cadmium metastannate (R32); GGA-PBEsol (remark: doubtful); reciprocal of the direction-averaged inverse hole effective mass 1.624 m0
CuBS2 (I-42d), +2.4% biaxial strain in the (001) plane, other dimensions held; GGA-PBEsol; reciprocal of the direction-averaged inverse hole effective mass 0.636 m0; elastic strain energy 13.08 meV per atom; ⟨σ∥⟩ (tension positive) 6.156 GPa
MgZn3O4 (P3m1), -0.75% biaxial strain in the (10-10) plane; GGA-PBE; reciprocal of the direction-averaged inverse hole effective mass 0.808 m0; elastic strain energy 0.852 meV per atom; ⟨σ∥⟩ (tension positive) -1.312 GPa
orthorhombic silicon(IV) selenide, -0.5% biaxial strain in the (100) plane; rev-vdW-DF2; reciprocal of the direction-averaged inverse hole effective mass 1.213 m0